First-principles data

At the Tersoff (force field) level, GeSi₂ (space group P3̄m1, trigonal) shows a mean atomic volume of 21 A^3/atom.